DFT results

Q: What does r²SCAN+rVV10 give for CaB$_{2}$O$_{4}$ in #15?
A: The magnetic moment is 0.0 μB per atom.

Q: What does r²SCAN+U give for beta-V$_{2}$O$_{5}$?
A: The magnetic moment is 0.0 μB per atom.

Q: What does PBE give for AlLi$_{2}$ in #63?
A: The magnetic moment is 0.0 μB per atom.

Task: estimate the r²SCAN+rVV10 result for MnNa$_{3}$O$_{4}$ in #31 (remark: the magnetic order is undecided).
Answer: largest atomic moment 1.47 μB, magnetisation 0.20 T and lead of parallel spins over the best other order 0.0 meV per magnetic atom

Q: What does HSE06 give for Li$_{5}$SeS$_{2}$ in #156?
A: The theoretical band gap is 1.9 eV.

Task: estimate the PBE+D3 result for H$_{3}$IO$_{2}$ in #1.
Answer: formation energy -0.8 eV per atom

Task: estimate the PBE result for Mn$_{2}$V in #139.
Answer: density 7.73 g/cm³, energy above competing phases 111 meV/atom, cohesive energy 4.48 eV/atom and states at Fermi level 1.21 per eV per atom

Q: What does HSE06 give for ZnNaB$_{2}$O$_{4}$F in #4?
A: The theoretical least direct gap is 5.87 eV.

Q: What does r²SCAN+rVV10 give for AuCs$_{4}$I$_{3}$ in #221?
A: The density is 4.23 g/cm³, the energy above competing phases is 70 meV/atom and the cohesive energy is 2.77 eV/atom.

Task: estimate the PBE result for TiB in #62.
Answer: shear modulus 190.4 GPa and Young's modulus 437 GPa
In experiments on it, the Young's modulus is 467 GPa (whisker).

Q: What does r²SCAN+U give for Ca2FeO3Cl2 in C2/m?
A: The formation energy is -2.3 eV per atom.

Q: What does r2SCAN give for WEuC$_{2}$ in #62?
A: The theoretical band gap is 0.0 eV.

Task: estimate the r²SCAN+U result for CrBaCl$_{4}$ in #140.
Answer: theoretical least direct gap 2.59 eV

Q: What does r2SCAN give for double perovskite OsCuSr$_{2}$O$_{6}$?
A: The density is 7.10 g/cm³, the energy above competing phases is 7 meV/atom, the cohesive energy is 5.23 eV/atom and the states at Fermi level is 0.46 per eV per atom.

Task: estimate the r2SCAN result for ZrNi3 in P63/mmc.
Answer: density 8.66 g/cm³, energy above competing phases 16 meV/atom, cohesive energy 5.34 eV/atom and states at Fermi level 0.31 per eV per atom

Q: What does r2SCAN give for EuO$_{2}$H in #31?
A: The formation energy is -2.4 eV per atom.